Compound  Symmetry  Case  Functional  Remark  Result
Hf2Mo2C3Si  P3m1  Fe substituting for Mo (site 3 of 4), 8.33% Fe  r²SCAN-L  -  electronic density of states near the Fermi level (within about 0.4 eV) 0.416 states/eV per atom
CrFr2Se2  No. 72  Bi incorporated on the Cr sublattice (Bi_{Cr}), 1 out of 6  DFT (PBEsol)  -  electronic density of states near the Fermi level (within about 0.4 eV) 0.417 states/eV per atom; total spin magnetic moment of the cell 21 μB; largest local spin magnetic moment μ_spin 3.686 μB
RuTiSi  No. 62  Sb incorporated on the Si sublattice (Sb_{Si}), dopant: Sb, 12.5%  r²SCAN+D3(BJ)-ATM  -  electronic density of states near the Fermi level (within about 0.4 eV) 0.458 states/eV per atom
Hf3Ge2  No. 127  In incorporated on the Ge sublattice (In_{Ge}), 1 out of 12  DFT (PBEsol)  -  electronic density of states near the Fermi level (within about 0.4 eV) 0.670 states/eV per atom
cubic FeBaO3  -  B incorporated on the O sublattice (B_{O}), 1 out of 24  DFT (PBEsol)  -  electronic density of states near the Fermi level (within about 0.4 eV) 0.356 states/eV per atom; spin polarisation of the electronic states near the Fermi level -35.78 %; total spin magnetic moment of the cell 28.89 μB; largest local spin magnetic moment μ_spin 3.332 μB
Ta3As  No. 1  -  DFT (PBEsol)  -  electronic density of states near the Fermi level (within about 0.4 eV) 0.604 states/eV per atom
Ru2B3  P63/mmc  Ga substituting for Ru, 3.57% Ga  DFT (PBEsol)  -  electronic density of states near the Fermi level (within about 0.4 eV) 0.239 states/eV per atom
tetragonal NbSrO3  -  neutral Nb vacancy (V_{Nb}), 30 atoms/cell  r²SCAN+rVV10  -  electronic density of states near the Fermi level (within about 0.4 eV) 0.089 states/eV per atom
Zn3BaP3  No. 223  Cd incorporated on the Zn sublattice (Cd_{Zn}), 1 out of 12  BEEF-vdW  -  electronic density of states near the Fermi level (within about 0.4 eV) 0.190 states/eV per atom
Cu2Ti  No. 227  Ta incorporated on the Ti sublattice (Ta_{Ti}), 1 out of 8  DFT-LDA  -  electronic density of states near the Fermi level (within about 0.4 eV) 1.228 states/eV per atom; spin polarisation of the electronic states near the Fermi level 25.41 %; largest local spin magnetic moment μ_spin 1.050 μB
corundum-type Ti2O3  No. 167  H incorporated on the O sublattice (H_{O}), dopant: H, 4.17%  GFN1-xTB (tight binding)  -  electronic density of states near the Fermi level (within about 0.4 eV) 1.624 states/eV per atom
In3NiY3Si2  No. 157  neutral Y self-interstitial (Y_{i}), 27 atoms/cell  N12  -  electronic density of states near the Fermi level (within about 0.4 eV) 0.544 states/eV per atom
Pd2SrP4  No. 139  -  HSE06 hybrid DFT  -  electronic density of states near the Fermi level (within about 0.4 eV) 0.119 states/eV per atom; Hill-averaged shear modulus GH 41.12 GPa; Young's modulus (Voigt–Reuss–Hill average) 108.4 GPa; elastic tensor component C11 197.4 GPa; elastic tensor component C12 39.46 GPa; elastic tensor component C13 63.57 GPa
Hf12Al3Sn  P4/mmm  neutral Hf vacancy (site 4 of 5), 32-atom cell  r²SCAN+SOC  -  electronic density of states near the Fermi level (within about 0.4 eV) 0.857 states/eV per atom
InPt2U2  No. 127  Cd incorporated on the In sublattice (Cd_{In}), dopant: Cd, 16.7%  DFT (PBEsol)  not the ground state  electronic density of states near the Fermi level (within about 0.4 eV) 2.439 states/eV per atom; spin polarisation of the electronic states near the Fermi level 63.05 %; total spin magnetic moment of the cell 20.48 μB; largest local spin magnetic moment μ_spin 1.537 μB
Hf4ZnInN2  P-6m2  neutral Hf vacancy (site 2 of 2), 32-atom cell  DFT-LDA  -  electronic density of states near the Fermi level (within about 0.4 eV) 0.404 states/eV per atom